First-principles data

GGA-PBEsol predicts that a sheet of Hf2Se3S has an electron affinity of 5.13 eV.